First-principles data

With rev-vdW-DF2, we obtain for Cs2AuH2 (cesium gold hydride) (P-3m1) a density of 4.23 g/cm³, an energy above competing phases of 57 meV/atom and a states at Fermi level of 0.41 per eV per atom.
With PBE, we obtain for MgNi7H4 (magnesium nickel hydride) (I4/mmm) a density of 7.28 g/cm³, an energy above competing phases of 26 meV/atom, a cohesive energy of 3.71 eV/atom and a states at Fermi level of 0.75 per eV per atom.
Calculations on Rb2Os2Mo6O27 (rubidium osmium molybdenum oxide) (P-1) with r2SCAN+U yield a density of 3.86 g/cm³ and an energy above competing phases of 16 meV/atom.
Calculations on ZnNiF4 (zinc nickel fluoride) (P2_1/c) with r²SCAN yield a density of 5.38 g/cm³, an energy above competing phases of 38 meV/atom and a cohesive energy of 3.99 eV/atom.
With PBE, we obtain for Ta2OsB2 (tantalum osmium boride) (P4/mbm) a density of 15.83 g/cm³, an energy above competing phases of 20 meV/atom, a cohesive energy of 8.08 eV/atom and a states at Fermi level of 0.37 per eV per atom.
Calculations on LiScSiO4 (Cmcm) with r²SCAN yield a density of 3.28 g/cm³, an energy above competing phases of 31 meV/atom and a cohesive energy of 6.29 eV/atom.
Calculations on FeMoF6 (iron molybdenum fluoride) (R-3) with r2SCAN+U yield a density of 4.16 g/cm³ and an energy above competing phases of -7 meV/atom.
With r²SCAN, we obtain for strontium ferrate(IV) (SrFeO3) (R-3m) a density of 5.45 g/cm³ and a cohesive energy of 5.24 eV/atom. Measurements on SrFeO3 (perovskite, Pm-3m) find a density of 5.488 g/cm³ (from unit-cell volume).
Calculations on LiSi2B (C222_1) with PBE yield a density of 2.33 g/cm³, an energy above competing phases of 73 meV/atom, a cohesive energy of 4.32 eV/atom and a states at Fermi level of 0.03 per eV per atom.
With r²SCAN, we obtain for BePdF6 (beryllium palladium fluoride) (P-1) a density of 4.02 g/cm³, an energy above competing phases of 34 meV/atom and a cohesive energy of 3.78 eV/atom.
With r²SCAN, we obtain for Li2MgGe (lithium magnesium germanide) (R-3m) a density of 2.75 g/cm³, a cohesive energy of 2.52 eV/atom and a states at Fermi level of 0.13 per eV per atom.
With r2SCAN+U+rVV10, we obtain for FeGa2O4 (iron gallium oxide) (I4_1/amd) a density of 5.86 g/cm³ and an energy above competing phases of -25 meV/atom.
With r²SCAN, we obtain for HoNi2Si2 (I4/mmm) a density of 7.70 g/cm³, an energy above competing phases of -57 meV/atom and a states at Fermi level of 0.60 per eV per atom.
With r²SCAN, we obtain for BaAlBO4 (F-43m) a density of 4.02 g/cm³, an energy above competing phases of 51 meV/atom and a cohesive energy of 6.37 eV/atom.
Calculations on YbCoO3 (ytterbium cobalt oxide) (Pnma) with r2SCAN+U yield a density of 9.21 g/cm³ and an energy above competing phases of 26 meV/atom.
Calculations on Chevrel-phase AgMo6Se8 with r²SCAN yield a density of 6.94 g/cm³, an energy above competing phases of 41 meV/atom, a cohesive energy of 4.35 eV/atom and a states at Fermi level of 0.68 per eV per atom.
Calculations on CsPbLuF6 (cesium lead lutetium fluoride) (P2_1) with PBE yield a density of 6.00 g/cm³ and a cohesive energy of 4.82 eV/atom.
Calculations on MnNi6GeTe (Cmcm) with r2SCAN+rVV10 yield a density of 8.51 g/cm³, an energy above competing phases of 93 meV/atom, a cohesive energy of 4.55 eV/atom and a states at Fermi level of 0.59 per eV per atom.
Calculations on WNiOs (Ama2) with r²SCAN yield a density of 17.75 g/cm³, an energy above competing phases of 66 meV/atom, a cohesive energy of 6.90 eV/atom and a states at Fermi level of 0.53 per eV per atom.
With PBE, we obtain for PdPtAu intermetallic (P4mm) a density of 16.99 g/cm³, an energy above competing phases of 10 meV/atom, a cohesive energy of 4.14 eV/atom and a states at Fermi level of 1.09 per eV per atom.
With r²SCAN, we obtain for PtCd3Zn (Cmme) a density of 8.74 g/cm³, an energy above competing phases of 26 meV/atom, a cohesive energy of 2.34 eV/atom and a states at Fermi level of 0.21 per eV per atom.
Calculations on W4Mo4C3 (tungsten molybdenum carbide) (P2/m) with r²SCAN yield a density of 13.30 g/cm³, an energy above competing phases of 113 meV/atom, a cohesive energy of 7.01 eV/atom and a states at Fermi level of 0.60 per eV per atom.
Calculations on Zn3NiS4 (zinc nickel sulfide) (R3m) with r²SCAN yield a density of 4.22 g/cm³, an energy above competing phases of 44 meV/atom, a cohesive energy of 3.42 eV/atom and a states at Fermi level of 0.16 per eV per atom.
Calculations on Ba2YFe3O8 (barium yttrium iron oxide) (P4/mmm) with r²SCAN yield a density of 6.06 g/cm³ and a cohesive energy of 5.74 eV/atom.